{"compound": "Ca8Ir2In", "space_group": "C2", "system": "193Ir Mössbauer spectrum", "method": "r2SCAN", "average Mössbauer isomer shift (IS) referenced to iridium metal [mm/s]": 2.24}
{"compound": "Bi2Se3", "space_group": "R-3c", "lab value": "Bi2Se3 (R-3m): electronic permittivity 29 (in the basal plane, 298 K, free-carrier (Drude) part separated, infrared reflectance oscillator fit)", "method": "r²SCAN shifted to the HSE06 gap + spin-orbit coupling", "refractive index extrapolated to infinite wavelength": 4.37, "ε_inf": 19.1, "refractive index at 589 nm": 4.47, "zero-frequency electronic birefringence Δn(0)": 0.039, "birefringence value (Δn) at λ = 589 nm": 0.186, "direct-transition absorption onset at α = 1 × 10⁴ cm⁻¹ [eV]": 0.81}